Computed values

formula; symmetry; method; net transport spin polarization along the majority-spin direction [%]
LiNi2O4; Fd-3m; DFT-r2SCAN; 0.0
La2AlGe2; Amm2; DFT-r2SCAN; 12